Calculated properties

indium(II) selenide, 2D form
functional: LDA
remark: without LO-TO splitting
highest zone-center phonon: 235 cm⁻¹